First-principles data

r2SCAN predicts that PdPt₅ [Cmmm] has a plasma frequency of 8.24 eV, a rms Fermi velocity of 5.98 ×10⁵ m/s, a resistivity times mean free path of 4.76 ×10⁻¹⁶ Ω m², a lowest plasma frequency of 7.44 eV, a highest plasma frequency of 8.90 eV and a resistivity times mean free path along best axis of 3.94 ×10⁻¹⁶ Ω m².

r2SCAN predicts that Hf6RhGa2 [P-62m] has a plasma frequency of 3.78 eV, a rms Fermi velocity of 3.36 ×10⁵ m/s, a resistivity times mean free path of 13.0 ×10⁻¹⁶ Ω m², a lowest plasma frequency of 2.31 eV, a highest plasma frequency of 5.67 eV and a resistivity times mean free path along best axis of 6.85 ×10⁻¹⁶ Ω m².

r2SCAN gives Mn₂AuC [R3̄m] a plasma frequency of 2.27 eV, a rms Fermi velocity of 2.72 ×10⁵ m/s, a resistivity times mean free path of 27.8 ×10⁻¹⁶ Ω m², a lowest plasma frequency of 1.51 eV, a highest plasma frequency of 2.57 eV and a resistivity times mean free path along best axis of 20.9 ×10⁻¹⁶ Ω m².

r2SCAN gives CaIrSn [P6̄2m] a plasma frequency of 3.09 eV, a rms Fermi velocity of 4.03 ×10⁵ m/s, a resistivity times mean free path of 23.9 ×10⁻¹⁶ Ω m², a lowest plasma frequency of 2.35 eV, a highest plasma frequency of 3.40 eV and a resistivity times mean free path along best axis of 22.2 ×10⁻¹⁶ Ω m².

r²SCAN+rVV10 gives CaLa₂SnO [P4/mmm] a plasma frequency of 3.63 eV, a rms Fermi velocity of 4.09 ×10⁵ m/s, a resistivity times mean free path of 16.8 ×10⁻¹⁶ Ω m², a lowest plasma frequency of 3.59 eV, a highest plasma frequency of 3.70 eV and a resistivity times mean free path along best axis of 16.7 ×10⁻¹⁶ Ω m².

r2SCAN predicts that Ta₂NbGe [Cmcm] has a plasma frequency of 3.55 eV, a rms Fermi velocity of 4.25 ×10⁵ m/s, a resistivity times mean free path of 17.5 ×10⁻¹⁶ Ω m², a lowest plasma frequency of 3.25 eV, a highest plasma frequency of 3.76 eV and a resistivity times mean free path along best axis of 15.0 ×10⁻¹⁶ Ω m².

r²SCAN+rVV10 predicts that La₂CoZnSb [P4/mmm] has a plasma frequency of 2.76 eV, a rms Fermi velocity of 4.74 ×10⁵ m/s, a resistivity times mean free path of 33.0 ×10⁻¹⁶ Ω m², a lowest plasma frequency of 2.67 eV, a highest plasma frequency of 2.80 eV and a resistivity times mean free path along best axis of 31.3 ×10⁻¹⁶ Ω m².

r2SCAN predicts that Zr₂NbRu₃ [Cmmm] has a plasma frequency of 4.63 eV, a rms Fermi velocity of 4.80 ×10⁵ m/s, a resistivity times mean free path of 12.4 ×10⁻¹⁶ Ω m², a lowest plasma frequency of 3.76 eV, a highest plasma frequency of 5.05 eV and a resistivity times mean free path along best axis of 10.7 ×10⁻¹⁶ Ω m².